First-principles data

LAK run on SrSnZr2O6 (P4/mmm, #123) (remark: doubtful: it includes the strain energy of another functional's geometry) finished: formation energy from the elements = -3.1 eV atom⁻¹
PBEsol run on LaZn3Si2 (P6/mmm), started as P63/mcm finished: formation energy from the elements = -0.2 eV atom⁻¹
SevenNet-0 (machine-learned potential) run on Sr2ZrTiO6 (P4/mmm) finished: formation energy from the elements = -3.2 eV atom⁻¹
r²SCAN run on Sc2GeSb2Te7 (P-3m1, #164) (remark: doubtful: it includes the strain energy of another functional's geometry) finished: formation energy from the elements = -0.6 eV atom⁻¹
PBE+D3(BJ) run on Ga3AlAs2Sb2 (Pmm2, #25) (remark: doubtful: it includes the strain energy of another functional's geometry) finished: formation energy from the elements = -0.2 eV atom⁻¹
MACE-MPA-0+D3(BJ) (machine-learned potential) run on YTiAl2O6 (I-42m, #121) finished: formation energy from the elements = -3.2 eV atom⁻¹
PET-OMat-S (machine-learned potential) run on Ge2Si3C3Sn2 (R3m) (remark: doubtful: it includes the strain energy of another functional's geometry) finished: formation energy from the elements = 0.4 eV atom⁻¹
MACE-MPA-0 (machine-learned potential) run on Ga6PAs5 (P3m1, #156) finished: formation energy from the elements = -0.4 eV atom⁻¹
r²SCAN run on Pb2SnTiO6 (P4/mmm, #123) finished: formation energy from the elements = -2.0 eV atom⁻¹
r²SCAN+rVV10 run on hafnium orthosilicate (Cmmm, #65) (remark: doubtful: it includes the strain energy of another functional's geometry) finished: formation energy from the elements = -3.3 eV atom⁻¹; vs measured: HfSiO4 (hafnon (zircon structure), I41/amd): formation enthalpy -2050.6 kJ/mol (298 K, drop solution calorimetry)
r²SCAN run on ZnCdGa4Se8 (C2) finished: formation energy from the elements = -0.8 eV atom⁻¹
PBEsol run on Pb2Zn2SeSTe2 (P3m1, #156) finished: formation energy from the elements = -0.3 eV atom⁻¹